First-principles data

formula & symmetry & case & method & remark & defect–defect interaction energy (negative if attractive) [eV] \\
\hline
hafnium zirconium tungsten phosphide (Hf$_{3}$Zr$_{13}$W$_{2}$P$_{18}$) & No. 5 & far configuration & PBEsol & doubtful: the cell, or its vacuum, may be too small for this result & 0.205 \\
ScAg$_{3}$As$_{2}$O$_{7}$N & No. 8 & far configuration & HSE06 & doubtful: the reference from which the result counts may be unsound & -0.429 \\
In$_{2}$AlGa$_{5}$As$_{6}$Sb$_{2}$ & No. 6 & pair in the close arrangement & SevenNet-l3i5 (machine-learned potential) & - & 0.000 \\
Zn$_{25}$Cd$_{2}$ intermetallic & No. 1 & middle pair & r2SCAN+D3(BJ)+SOC & doubtful: it includes the strain energy of another functional's geometry & -0.104 \\
manganese silver bismuth oxide (Mn$_{2}$Ag$_{13}$Bi$_{6}$O$_{18}$) & No. 160 & pair in the close arrangement & LDA & doubtful: it includes the strain energy of another functional's geometry & 1.041 \\
Mg$_{2}$Cd$_{4}$Zn$_{2}$PTe$_{7}$ & No. 8 & pair in the close arrangement & HSE06 & doubtful: it includes the strain energy of another functional's geometry & -0.127 \\
Ge$_{6}$Si$_{9}$Sb & No. 1 & middle pair & r2SCAN & doubtful: the cell, or its vacuum, may be too small for this result & 0.304 \\
Mg$_{7}$CdGe$_{4}$O$_{16}$ & No. 20 & middle pair & r2SCAN+SOC & doubtful: it includes the strain energy of another functional's geometry & -0.179 \\
Cr$_{7}$Co intermetallic & No. 123 & middle pair & r2SCAN & doubtful: the cells may be in different spin or electronic states, so their differences needn't come from the stated change & 4.133 \\
Li5PbNb2O8 & P2 & far pair & HSE06 & doubtful: it includes the strain energy of another functional's geometry & -0.482 \\
Rh$_{4}$LiSn$_{7}$ intermetallic & No. 1 & middle pair & r2SCAN & doubtful: the cell, or its vacuum, may be too small for this result & 0.109 \\
Ta$_{3}$Mo$_{3}$S$_{5}$NSe$_{6}$ & - & freestanding sheet, pair in the close arrangement & mBEEF & doubtful: it includes the strain energy of another functional's geometry & -0.744 \\